1. InAl2P3 [Cc]: DFT-HSE06 calculated VBM–CBM gap 2.30 eV
2. Au2Sn3 [P6_3/mmc]: DFT-r2SCAN calculated VBM–CBM gap 0.00 eV
3. Cd2ZnTe2S [Cmc2_1]: G0W0 with spin-orbit coupling calculated VBM–CBM gap 2.02 eV
4. Cu2MgSnTe4 [I-42m]: DFT-HSE06 calculated VBM–CBM gap 0.91 eV
5. Heusler Cu2ZrAl [Fm-3m]: DFT-r2SCAN calculated VBM–CBM gap 0.00 eV
6. stannite Cu2ZnGeS4: DFT-HSE06 calculated VBM–CBM gap 1.63 eV; vs experiment: band gap = 2.25 eV (stannite, 300 K, direct)
7. Hf5Si3N [P6_3/mcm]: DFT-PBEsol calculated VBM–CBM gap 0.00 eV
8. BiO(NO3) [Pcca]: DFT-HSE06 calculated VBM–CBM gap 4.12 eV
9. Na4Ge2Te5 [P-1]: DFT-HSE06 calculated VBM–CBM gap 1.79 eV
10. Rh7TaSe36Cl24 [P1]: DFT-HSE06 calculated VBM–CBM gap 1.01 eV
11. Fe11Si5 [I4/mmm]: DFT-r2SCAN calculated VBM–CBM gap 0.00 eV
12. LiMg6ScO8 [P4/mmm]: DFT-HSE06 calculated VBM–CBM gap 6.00 eV